DFT results

[LAK on r2SCAN geometries] non-crystalline Ga-Zn oxide of metal composition Ga:Zn = 1:2, O atom (bonded to 1 Ga and 3 Zn; to 1 Ga and 2 Zn without the defect; 3.34 Å from the defect) at an O vacancy (charge 0; the missing O was bonded to 1 Ga and 3 Zn; nearest metals Zn at 1.7 Å, Zn at 1.8 Å, Zn at 1.9 Å, Ga at 3.0 Å and Zn at 3.2 Å) (remark: such values missed their lab check; a learned potential made the glass; includes a lasting rearrangement of the glass): quadrupole coupling C_Q of ¹⁷O = -3.10 MHz
[DFT-r2SCAN] In-Ga-Zn oxide (amorphous, 1:4:1 metal atomic ratio), O atom (bonded to 2 Ga; to 3 Ga without the defect; 2.60 Å from the defect) at an O vacancy holding two H (charge 0; as two H on metals; the missing O was bonded to 2 Ga and 1 Zn; nearest metals Ga at 1.8 Å, Ga at 2.4 Å, Zn at 2.6 Å, Ga at 3.0 Å and Ga at 3.6 Å) (remark: such values missed their lab check; a learned potential made the glass; includes a lasting rearrangement of the glass): quadrupole coupling C_Q of ¹⁷O = -4.76 MHz, field-gradient asymmetry η = 0.86
[DFT-r2SCAN] non-crystalline In-Ga oxide of metal composition In:Ga = 3:1, O atom (bonded to 3 In; to 4 In without the defect; 3.12 Å from the defect) at an O vacancy with one H 3.2 Å away (charge -1; as H on metal; the missing O was bonded to 4 In; the metals nearest to the vacant site are In at 1.8 Å, In at 1.8 Å, In at 2.4 Å, In at 3.8 Å and In at 3.8 Å) (remark: such values missed their lab check; a learned potential made the glass; metals trap two of the electrons, and in HSE06 such forms are almost never as stable as charge +1; the sign means little, as η is near 1): quadrupole coupling C_Q of ¹⁷O = -4.30 MHz, field-gradient asymmetry η = 0.95
[HSE06 on r2SCAN geometries] In-Ga-Zn oxide (amorphous, 2:1:1 metal atomic ratio), O atom (bonded to 1 In, 1 Ga and 1 Zn; 3.97 Å from the defect) at interstitial H (charge +1; as a hydroxyl; nearest metals Zn at 2.5 Å, In at 2.5 Å, Ga at 2.7 Å, In at 2.7 Å and In at 2.9 Å) (remark: such values missed their lab check; a learned potential made the glass; includes a lasting rearrangement of the glass): quadrupole coupling C_Q of ¹⁷O = 3.10 MHz
[HSE06 on r2SCAN geometries] non-crystalline Ga-Zn oxide of metal composition Ga:Zn = 5:1, O atom (bonded to 3 Ga; 3.44 Å from the defect) at interstitial H (charge -1; as a hydroxyl; nearest metals Zn at 2.5 Å, Ga at 2.5 Å, Ga at 2.6 Å, Ga at 2.6 Å and Ga at 2.8 Å) (remark: such values missed their lab check; a learned potential made the glass; metals trap two of the electrons): quadrupole coupling C_Q of ¹⁷O = 4.73 MHz
[DFT-r2SCAN] In-Ga-Zn oxide (amorphous, 10:1:1 metal atomic ratio), O atom (bonded to 3 In and 1 Zn; 3.85 Å from the defect) at an O vacancy with one H 3.1 Å away (charge -1; as H on metal; the missing O was bonded to 4 In; the metals nearest to the vacant site are In at 1.7 Å, In at 1.9 Å, In at 2.2 Å, In at 3.1 Å and In at 3.7 Å) (remark: such values missed their lab check; a learned potential made the glass; it may ionize in a larger cell; metals trap two of the electrons, and in HSE06 such forms are almost never as stable as charge +1): quadrupole coupling C_Q of ¹⁷O = -2.87 MHz, field-gradient asymmetry η = 0.06
[HSE06 on r2SCAN geometries] non-crystalline Ga-Zn oxide of metal composition Ga:Zn = 1:1, O atom (bonded to 2 Ga and 1 Zn at 1.84 to 1.91 Å), defect-free, quenched sample 5 (remark: such values missed their lab check; a learned potential made the glass): quadrupole coupling C_Q of ¹⁷O = 6.12 MHz
[LAK on r2SCAN geometries] amorphous Ga2O3 (a-Ga2O3), O atom (bonded to 3 Ga; 2.81 Å from the defect) at an O vacancy holding one H (charge +1; as H on metal; the missing O was bonded to 3 Ga; nearest metals Ga at 1.9 Å, Ga at 2.2 Å, Ga at 2.6 Å, Ga at 2.7 Å and Ga at 2.9 Å) (remark: such values missed their lab check; a learned potential made the glass): quadrupole coupling C_Q of ¹⁷O = 3.25 MHz
[HSE06 on r2SCAN geometries] non-crystalline In-Ga oxide of metal composition In:Ga = 1:2, O atom (of a hydroxyl; neighbours Ga at 1.83 Å (which has 4 O), In at 2.19 Å (6 O); H at 0.974 Å; 0.97 Å from the defect) at interstitial H (charge -1; as a hydroxyl; nearest metals Ga at 2.5 Å, In at 2.7 Å, Ga at 2.8 Å, Ga at 3.0 Å and In at 3.1 Å) (remark: such values missed their lab check; a learned potential made the glass; metals trap two of the electrons, and in HSE06 such forms are almost never as stable as charge +1; the sign means little, as η is near 1): quadrupole coupling C_Q of ¹⁷O = -6.79 MHz, field-gradient asymmetry η = 0.94
[HSE06 on r2SCAN geometries] In-Ga-Zn oxide (amorphous, 4:1:1 metal atomic ratio), O atom (bonded to 3 In and 1 Ga; 2.73 Å from the defect) at an O vacancy (charge +2; the missing O was bonded to 4 In; nearest metals In at 2.0 Å, In at 2.3 Å, In at 2.5 Å, In at 2.6 Å and In at 3.1 Å) (remark: such values missed their lab check; a learned potential made the glass; includes a lasting rearrangement of the glass): quadrupole coupling C_Q of ¹⁷O = 4.05 MHz
[HSE06 on r2SCAN geometries] non-crystalline In-Zn oxide of metal composition In:Zn = 1:5, O atom (bonded to 4 Zn at 1.90 to 2.10 Å), defect-free, quenched sample 6 (remark: such values missed their lab check; a learned potential made the glass): quadrupole coupling C_Q of ¹⁷O = -1.92 MHz
[DFT-r2SCAN] In-Ga-Zn oxide (amorphous, 5:1:3 metal atomic ratio), O atom (bonded to 4 In; to 4 In and 1 Zn without the defect; 3.47 Å from the defect) at an O vacancy holding two H (charge 0; as two H on metals; the missing O was bonded to 2 In and 2 Zn; nearest metals In at 2.1 Å, Zn at 2.3 Å, In at 2.4 Å, Zn at 2.6 Å and Zn at 3.7 Å) (remark: such values missed their lab check; a learned potential made the glass): quadrupole coupling C_Q of ¹⁷O = 2.42 MHz, field-gradient asymmetry η = 0.75
[DFT-r2SCAN] non-crystalline In-Zn oxide of metal composition In:Zn = 2:1, O atom (bonded to 3 In; 2.13 Å from the defect) at an O vacancy holding one H (charge -1; as H on metal; the missing O was bonded to 4 In; nearest metals In at 2.0 Å, In at 2.2 Å, In at 2.3 Å, In at 2.6 Å and Zn at 3.5 Å) (remark: such values missed their lab check; a learned potential made the glass; it may ionize in a larger cell; metals trap two of the electrons, and in HSE06 such forms are almost never as stable as charge +1): quadrupole coupling C_Q of ¹⁷O = 4.60 MHz, field-gradient asymmetry η = 0.49
[HSE06 on r2SCAN geometries] non-crystalline In-Ga oxide of metal composition In:Ga = 1:5, O atom (bonded to 1 In and 3 Ga at 1.88 to 2.21 Å), defect-free, quenched sample 6 (remark: such values missed their lab check; a learned potential made the glass): quadrupole coupling C_Q of ¹⁷O = -2.38 MHz
[HSE06 on r2SCAN geometries] In-Ga-Zn oxide (amorphous, 2:3:1 metal atomic ratio), O atom (bonded to 1 In and 2 Ga; to 1 In and 3 Ga without the defect; 2.76 Å from the defect) at interstitial H (charge +1; as a hydroxyl; nearest metals Ga at 2.3 Å, Ga at 2.5 Å, Ga at 2.5 Å, Ga at 2.9 Å and Zn at 3.0 Å) (remark: such values missed their lab check; a learned potential made the glass; includes a lasting rearrangement of the glass): quadrupole coupling C_Q of ¹⁷O = 6.16 MHz
[DFT-r2SCAN] non-crystalline In-Ga oxide of metal composition In:Ga = 2:1, O atom (bonded to 2 In and 1 Ga at 1.85 to 2.14 Å), defect-free, quenched sample 5 (remark: such values missed their lab check; a learned potential made the glass): quadrupole coupling C_Q of ¹⁷O = 5.44 MHz, field-gradient asymmetry η = 0.62
[DFT-r2SCAN] low-density amorphous InGaZnO4 (4.75 g/cm³), O atom (bonded to 2 In and 2 Zn; 2.73 Å from the defect) at an O vacancy holding two H (charge 0; as two H on metals; the missing O was bonded to 1 In and 3 Zn; nearest metals Zn at 1.8 Å, In at 1.9 Å, Zn at 2.0 Å, Zn at 3.2 Å and Zn at 3.2 Å) (remark: such values missed their lab check; a learned potential made the glass; includes a lasting rearrangement of the glass): quadrupole coupling C_Q of ¹⁷O = -1.99 MHz, field-gradient asymmetry η = 0.74
[DFT-r2SCAN] non-crystalline In-Ga oxide of metal composition In:Ga = 1:1, O atom (bonded to 2 In and 1 Ga; 3.93 Å from the defect) at an O vacancy (charge +2; the missing O was bonded to 1 In and 2 Ga; nearest metals Ga at 1.8 Å, Ga at 2.3 Å, In at 2.5 Å, In at 3.1 Å and In at 3.4 Å) (remark: such values missed their lab check; a learned potential made the glass): quadrupole coupling C_Q of ¹⁷O = 5.57 MHz, field-gradient asymmetry η = 0.24
[HSE06 on r2SCAN geometries] In-Ga-Zn oxide (amorphous, 2:1:2 metal atomic ratio), O atom (bonded to 2 In and 1 Zn; 3.02 Å from the defect) at interstitial H (charge -1; as H on metal; nearest metals Zn at 1.6 Å, Ga at 2.9 Å, In at 3.0 Å, Zn at 3.0 Å and In at 3.5 Å) (remark: such values missed their lab check; a learned potential made the glass; usually not the lowest form at this charge): quadrupole coupling C_Q of ¹⁷O = 4.50 MHz
[HSE06 on r2SCAN geometries] amorphous In-Zn oxide (In:Zn = 1:2), O atom (bonded to 1 In and 3 Zn; 3.16 Å from the defect) at an O vacancy (charge +2; the missing O was bonded to 5 Zn; nearest metals Zn at 2.0 Å, Zn at 2.1 Å, Zn at 2.1 Å, Zn at 2.5 Å and Zn at 2.5 Å) (remark: such values missed their lab check; a learned potential made the glass; includes a lasting rearrangement of the glass): quadrupole coupling C_Q of ¹⁷O = 2.45 MHz
[HSE06 on r2SCAN geometries] In-Ga-Zn oxide (amorphous, 3:2:1 metal atomic ratio), O atom (bonded to 3 In and 1 Ga at 2.11 to 2.23 Å), defect-free, quenched sample 7 (remark: such values missed their lab check; a learned potential made the glass): quadrupole coupling C_Q of ¹⁷O = -3.19 MHz
[LAK on r2SCAN geometries] amorphous In-Zn oxide (In:Zn = 1:1), O atom (bonded to 1 In and 3 Zn; 3.59 Å from the defect) at an O vacancy (charge +2; the missing O was bonded to 1 In and 2 Zn; nearest metals Zn at 2.0 Å, Zn at 2.1 Å, In at 2.2 Å, Zn at 3.4 Å and Zn at 3.6 Å) (remark: such values missed their lab check; a learned potential made the glass): quadrupole coupling C_Q of ¹⁷O = 3.15 MHz
[LAK on r2SCAN geometries] non-crystalline In-Zn oxide of metal composition In:Zn = 5:1, O atom (bonded to 4 In; 3.15 Å from the defect) (the lower in coupling of 2 such) at an O vacancy (charge 0; the missing O was bonded to 3 In and 1 Zn; nearest metals In at 2.1 Å, Zn at 2.1 Å, In at 2.1 Å, In at 2.4 Å and In at 3.8 Å) (remark: such values missed their lab check; a learned potential made the glass; it may ionize in a larger cell): quadrupole coupling C_Q of ¹⁷O = -2.32 MHz
[HSE06 on r2SCAN geometries] non-crystalline Ga-Zn oxide of metal composition Ga:Zn = 1:5, O atom (bonded to 4 Zn; 3.21 Å from the defect) at an O vacancy (charge 0; the missing O was bonded to 5 Zn; nearest metals Zn at 1.9 Å, Zn at 2.0 Å, Zn at 2.1 Å, Zn at 2.4 Å and Zn at 2.6 Å) (remark: such values missed their lab check; a learned potential made the glass): quadrupole coupling C_Q of ¹⁷O = 3.13 MHz
[HSE06 on r2SCAN geometries] non-crystalline Ga-Zn oxide of metal composition Ga:Zn = 2:1, O atom (bonded to 2 Ga and 1 Zn; 3.60 Å from the defect) at interstitial H (charge -1; as a hydroxyl; nearest metals Ga at 2.4 Å, Zn at 2.4 Å, Zn at 2.5 Å, Ga at 3.0 Å and Ga at 3.4 Å) (remark: such values missed their lab check; a learned potential made the glass; metals trap two of the electrons; includes a lasting rearrangement of the glass; the sign means little, as η is near 1): quadrupole coupling C_Q of ¹⁷O = -4.67 MHz
[LAK on r2SCAN geometries] amorphous In-Ga-Zn oxide (In:Ga:Zn = 5:1:6), O atom (bonded to 2 In and 2 Zn; 2.57 Å from the defect) at interstitial H (charge +1; as a hydroxyl; nearest metals In at 2.6 Å, In at 2.6 Å, Zn at 2.7 Å, Zn at 2.7 Å and In at 3.0 Å) (remark: such values missed their lab check; a learned potential made the glass): quadrupole coupling C_Q of ¹⁷O = 3.92 MHz
[DFT-r2SCAN] non-crystalline In-Zn oxide of metal composition In:Zn = 1:3, O atom (bonded to 1 In and 3 Zn; 2.90 Å from the defect) at an O vacancy holding one H (charge +1; as H on metal; the missing O was bonded to 1 In and 3 Zn; nearest metals Zn at 2.0 Å, Zn at 2.1 Å, In at 2.4 Å, Zn at 2.8 Å and Zn at 3.4 Å) (remark: such values missed their lab check; a learned potential made the glass): quadrupole coupling C_Q of ¹⁷O = 0.80 MHz, field-gradient asymmetry η = 0.64
[HSE06 on r2SCAN geometries] amorphous In-Ga-Zn oxide (In:Ga:Zn = 2:1:3), O atom (bonded to 1 In and 3 Zn; 3.38 Å from the defect) at an O vacancy holding one H (charge +1; as H on metal; the missing O was bonded to 1 In, 1 Ga and 2 Zn; nearest metals Zn at 1.8 Å, Zn at 1.9 Å, In at 2.2 Å, Ga at 2.3 Å and Zn at 3.4 Å) (remark: such values missed their lab check; a learned potential made the glass): quadrupole coupling C_Q of ¹⁷O = 2.62 MHz
[HSE06 on r2SCAN geometries] amorphous In-Ga-Zn oxide (In:Ga:Zn = 1:2:1), O atom (bonded to 1 In, 1 Ga and 1 Zn; 3.10 Å from the defect) at interstitial H (charge -1; as a hydroxyl; nearest metals Zn at 2.5 Å, Ga at 2.5 Å, Ga at 2.6 Å, Zn at 2.9 Å and Ga at 3.1 Å) (remark: such values missed their lab check; a learned potential made the glass; it may ionize in a larger cell; metals trap two of the electrons, and in HSE06 such forms are almost never as stable as charge +1; includes a lasting rearrangement of the glass): quadrupole coupling C_Q of ¹⁷O = 5.03 MHz
[DFT-r2SCAN] In-Ga-Zn oxide (amorphous, 1:3:2 metal atomic ratio), O atom (bonded to 1 In and 3 Ga; to 1 In and 2 Ga without the defect; 3.54 Å from the defect) at an O vacancy holding two H (charge +2; as one H on metal and a hydroxyl; the missing O was bonded to 1 Ga and 3 Zn; nearest metals Zn at 1.8 Å, Zn at 1.9 Å, Ga at 2.2 Å, Zn at 2.9 Å and Ga at 3.3 Å) (remark: such values missed their lab check; a learned potential made the glass): quadrupole coupling C_Q of ¹⁷O = 1.78 MHz, field-gradient asymmetry η = 0.81